Simulation summary

Compound, Symmetry, System, Functional, Remark, Result
Mo3Zn, "Pm-3n, No. 223", -, optB88-vdW, -, density of states within about 0.4 eV of the Fermi level 0.734 states/eV per atom
CrFeAs, P-62m, "Ni substituting for Cr, 1 in 9", MACE-MPA-0 (machine-learned potential), not the ground state, substitution energy 0.1 eV
Ni3Cu3S8, R-3m, "Li substituting for Cu (6-fold site), 1 in 6", rev-vdW-DF2, doubtful: it includes the strain energy of another functional's geometry, substitution energy -0.9 eV
Co2AgAl4, R-3m, "(11-20) surface, 7.0 Å film", GGA-PBEsol, -, surface energy 1.7 J/m²
WMoSTe3, "Cm, No. 8", "Sb incorporated on the Te sublattice (site 1 of 3), 1 in 12", HSE, doubtful: it includes the strain energy of another functional's geometry, substitution energy 1.3 eV
Ti2NbIn, Fm-3m, "(110) surface, 9.2 Å film", MS-PBEl, -, work function 4.2 eV
In4Ga4Se7Te, "P1, No. 1", "neutral Ga-site vacancy (site 2 of 4), 32-atom cell, from the pure elements", rVV10, -, defect formation energy 2.1 eV
Ta2Mo, "P-3m1, No. 164", "(10-10) surface plane, 11.9 Å film", HSE, -, density of states within about 0.2 eV of the Fermi level 0.723 states/eV per atom